Calculated properties

1. RhCo2Pt2Al5 [P4/mmm]: DFT-HSE06 (remark: doubtful; without LO-TO splitting) highest-frequency Γ mode without LO–TO splitting 396 cm⁻¹
2. IrRu5 intermetallic [Cmmm], at 6 GPa: DFT-r2SCAN average volume per atom 13.5 Å³ per atom